DFT results

formula & theory & remark & energy of substitutional Co above the most favourable Co configuration there [eV] & energy difference between the Co interstitial or interstitialcy and the most stable state of Co there [eV] \\
\hline
cobalt diffusion in bulk body-centered cubic niobium & RPBE & the same calculation in r2SCAN missed its lab check & 0.00 & 2.03 \\